Simulation summary

SiH2(NEt2)2 adsorbed on bare α-Al2O3(0001), coverage 0.73 per nm², intact
functional: rev-vdW-DF2//r²SCAN+rVV10
remark: not checked against measurements; partly dissociated, with a bond stretched by over 18%
adsorption energy (negative if bound): -3.05 eV

InMe3 adsorbed on Si(111), with one CH3 on each top Si atom, coverage 0.87 per nm², intact
functional: rev-vdW-DF2//r²SCAN+rVV10
remark: not checked against measurements
adsorption energy (negative if bound): -0.41 eV

N₂ adsorbed on dehydrated a-SiO₂ with strained, exposed Si sites and a free OH density of 1.4 nm⁻², coverage 0.69 per nm², intact
functional: HSE06-D3//r²SCAN+rVV10
remark: the same calculation in r2SCAN+rVV10 missed its lab check; one small patch, and a learned potential made the glass; the surface is metastable, as it has a lower form
adsorption energy (negative if bound): -0.22 eV

Me3SiNMe2/Cu(100) (clean surface), coverage 0.99 per nm², intact
functional: vdW-DF2
remark: the same calculation in r2SCAN+rVV10 missed its lab check
adsorption energy (negative if bound): -0.61 eV

TiCl4 adsorbed on Al-terminated Al3Ti(110)
functional: RPBE//rev-vdW-DF2
remark: the same calculation in rev-vdW-DF2 missed its lab check
adsorption energy (negative if bound): -1.07 eV
formation energy (against Ti(s), HCl(g) and H2(g)): -5.74 eV

N₂O on Cl-precovered Rh(111) (6.0 Cl/nm²), 1.01 nm² cell
functional: r²SCAN+rVV10//rev-vdW-DF2
remark: the same calculation in rev-vdW-DF2 missed its lab check on clean surfaces; the slab's lower magnetic state isn't used
adsorption energy (negative if bound): -0.66 eV
change in adsorption energy from the clean surface (positive if weaker): 0.13 eV

AlH3(N(CH3)3) adsorbed on Al/Ni-terminated NiAl(110) precovered with 1.2 acac per nm², 1.64 nm² cell, acac: acetylacetonate
functional: RPBE//rev-vdW-DF2
remark: the same calculation in rev-vdW-DF2 missed its lab check on clean surfaces
adsorption energy (negative if bound): -0.91 eV

AlMe2Cl adsorbed on Si0.5Ge0.5(100)-(2×1), with one Cl on each dimer atom, coverage 0.82 per nm², intact
functional: r²SCAN+rVV10
remark: not checked against measurements; one random arrangement of the alloy; counts from the monomer, though the vapour can be largely dimers; at best metastable, as a reacted form is lower in r2SCAN+rVV10
adsorption energy (negative if bound): -0.52 eV

C2H4 adsorbed on Co(0001)
functional: r²SCAN+rVV10//rev-vdW-DF2
remark: the same calculation in rev-vdW-DF2 missed its lab check
adsorption energy (negative if bound): -1.33 eV
formation energy (against CH4(g) and H2(g)): 1.29 eV

CH₃CH₂CH₃ adsorbed on the Ru(10-11) surface
functional: r²SCAN+rVV10//rev-vdW-DF2
remark: the same calculation in rev-vdW-DF2 missed its lab check
adsorption energy (negative if bound): -0.61 eV
formation energy (against CH4(g) and H2(g)): 0.90 eV

TaCl₅ on a (2×1)-O overlayer at threefold hollows on Mo(110), θ_O = 1/2 ML, coverage 0.89 per nm², intact
functional: rev-vdW-DF2
remark: not checked against measurements; at best metastable, as a reacted form is lower in r2SCAN+rVV10
adsorption energy (negative if bound): -1.77 eV

atomic H adsorbed on bare Ge(111), with adatoms and rest atoms (2×2), coverage 0.60 per nm²
functional: rev-vdW-DF2//r²SCAN+rVV10
remark: the same calculation in r2SCAN+rVV10 missed its lab check; the gap nearly closes, so it's sensitive to the cell and method
adsorption energy (negative if bound): -2.55 eV
adsorption energy (against half a free H2 molecule): -0.12 eV

SiH2(NHtBu)2 adsorbed on amorphous HfO2 with 6.7 OH per nm², coverage 0.42 per nm², intact
functional: rev-vdW-DF2//r²SCAN+rVV10
remark: not checked against measurements; one small patch, and a learned potential made the glass
adsorption energy (negative if bound): -1.06 eV

adsorbed SiH₃CH₃ on Ni–Si-terminated NiSi(010) (lattice constants ordered b < a < c)
functional: optB88-vdW//rev-vdW-DF2
remark: the same calculation in rev-vdW-DF2 missed its lab check
adsorption energy (negative if bound): -0.79 eV
formation energy (against CH4(g), SiH4(g) and H2(g)): -0.54 eV

CH3Cl adsorbed on Al/Rh-terminated RhAl(110)
functional: r²SCAN+rVV10//rev-vdW-DF2
remark: the same calculation in rev-vdW-DF2 missed its lab check
adsorption energy (negative if bound): -0.60 eV
formation energy (against CH4(g), HCl(g) and H2(g)): 0.34 eV

SiMe3(OEt) adsorbed on bare θ-TaN(0001), ending in Ta, coverage 1.12 per nm², intact
functional: vdW-DF2
remark: the same calculation in r2SCAN+rVV10 missed its lab check; the surface is metastable, as it has a lower form; at best metastable, as a reacted form is lower in r2SCAN+rVV10
adsorption energy (negative if bound): -0.50 eV